Simulation summary

r2SCAN predicts that IrPdZnSn (I-4m2) has an interband ε2 (3 eV) of 11 and an interband ε2 (5 eV) of 7.4.